DFT results

Q: What does r²SCAN+U+rVV10 give for Rb3Tl3CrBr8 in C2/m?
A: The net spin moment is 0.27 μB/atom.

Task: estimate the r2SCAN result for AgPbF4 in I4/mcm.
Answer: Vzz(Ag) -8.63 ×10²¹ V/m², EFG asymmetry parameter η at the Ag site 0.21, Vzz(Pb) 4.76 ×10²¹ V/m², EFG asymmetry parameter η at the Pb site 0.03, Vzz(F) 9.27 ×10²¹ V/m² and EFG asymmetry parameter η at the F site 0.40

Q: What does r²SCAN+rVV10 give for LaAlTe2 in Pm?
A: The elastic modulus c46 is 1.5 GPa.

Q: What does r2SCAN give for Ca2Ni6GeC in R-3m?
A: The Ni 3d orbital occupancy per atom is 8.9, the barycentre of the filled part of the Ni 3d band referenced to the Fermi energy is -2.00 eV, the Ge 4s orbital occupancy per atom is 1.5, the barycentre of the filled part of the Ge 4s band referenced to the Fermi energy is -9.78 eV, the Ge 4p orbital occupancy per atom is 3.6 and the barycentre of the filled part of the Ge 4p band referenced to the Fermi energy is -3.71 eV.

Q: What does r2SCAN give for SrGa in Pnma?
A: The cell volume per atom is 31.3 Å³ per atom.

Task: estimate the r2SCAN result for MnP-type MoAs in Pnma.
Answer: elastic modulus c11 254 GPa, elastic modulus c12 117 GPa, elastic modulus c13 161 GPa, elastic modulus c22 247 GPa, elastic modulus c23 125 GPa and elastic modulus c33 330 GPa

Task: estimate the r2SCAN result for Sr2Ir2InSn3 in Cm.
Answer: worst-axis ρ0λ 25.9 ×10⁻¹⁶ Ω m²

Q: What does r2SCAN give for Fe3Ir4Al8 in Pm-3m?
A: The Fe 3d orbital occupancy per atom is 7.1, the barycentre of the filled part of the Fe 3d band referenced to the Fermi energy is -1.29 eV, the Ir 5d orbital occupancy per atom is 8.3, the barycentre of the filled part of the Ir 5d band referenced to the Fermi energy is -3.35 eV, the Al 3p orbital occupancy per atom is 2.1 and the barycentre of the filled part of the Al 3p band referenced to the Fermi energy is -4.27 eV.